Calculations on EuTaO2N (space group Pmma, #51) with r²SCAN yield an enthalpy of formation of -2.66 eV/atom.
Calculations on CuZn2GaTe4 (space group I-4, #82) with r²SCAN+rVV10 yield an enthalpy of formation of -0.42 eV/atom.
Calculations on Zr6Co7Al16 (space group Fm-3m, #225) with r²SCAN yield an enthalpy of formation of -0.57 eV/atom.
Calculations on CuCdSCl (space group P2/m, #10) with r²SCAN+rVV10 yield an enthalpy of formation of -0.73 eV/atom.
With r²SCAN, we obtain for Cu6NiS7 (space group P3m1, #156) an enthalpy of formation of -0.30 eV/atom.
Calculations on Fr2GeH6 (space group Fm-3m, #225) with r²SCAN yield an enthalpy of formation of -0.09 eV/atom.
With r²SCAN, we obtain for Eu2O2(SO4) (space group I-42m, #121) an enthalpy of formation of -2.50 eV/atom.
Calculations on Ti2Os4GeAs (space group P4/mmm, #123) with r²SCAN yield an enthalpy of formation of -0.25 eV/atom.